{"formula": "tetragonal MgZn₂S₂Se", "sg": "I4̄m2, No. 119", "xc": "PET-OMat-S (machine-learned potential)", "V/N [Å³/atom]": 22.3}
{"formula": "rhombohedral GeSi₃", "sg": "R3m, No. 160", "xc": "GGA-PBE", "a [Å]": 3.919, "cell length c [Å]": 19.19, "volumetric mass density [g/cm^3]": 3.061, "mean NN distance [Å]": 2.383, "closest contact distance among atoms other than hydrogen [Å]": 2.367}
{"formula": "cubic Al₄SbAs₃", "sg": "P4̄3m, No. 215", "xc": "GGA-PBEsol", "formation energy from the elements [eV atom⁻¹]": -0.33}
{"formula": "monoclinic NiPS₃", "sg": "C2/m, No. 12", "case": "ultrathin sheet, 1-layer slab", "xc": "DFT-LDA", "remark": "not the ground state; doubtful", "mean density of states in a window of roughly ±0.2 eV centred on E_F [states/eV per atom]": 0.527, "spin polarization near the Fermi level [%]": 1.32}
{"formula": "Au", "case": "(311) thin film, ~12 Å thick", "xc": "GGA-PBEsol", "mean density of states in a window of roughly ±0.2 eV centred on E_F [states/eV per atom]": 0.305}
{"formula": "orthorhombic MnCoF₄", "sg": "Cmmm, No. 65", "case": "(100)-oriented surface, film 10.1 angstroms in thickness", "xc": "r²SCAN", "remark": "not the ground state; doubtful: the run may have ended in a false, metastable or unconverged electronic or spin state", "largest on-site spin moment [μ_B]": 4.236}
{"formula": "tetragonal LaGe₂NbO₈", "sg": "I4̄m2, No. 119", "xc": "GGA-PBE", "remark": "doubtful: it includes the strain energy of another functional's geometry", "formation energy from the elements [eV atom⁻¹]": -2.17}
{"formula": "hexagonal TaNbP₂", "sg": "P6̄m2, No. 187", "case": "substitutional Hf on the Ta site, 1 in every 9 substituted", "xc": "DFT-LDA", "mean density of states in a window of roughly ±0.4 eV centred on E_F [states/eV per atom]": 0.310}